- CeAuSb2 (P4/nmm): DFT (r2SCAN) ΔH_f -0.8 eV atom⁻¹
- FeMoO4 (iron(II) molybdate) (I41md): r²SCAN+U cell volume per atom 11 A^3/atom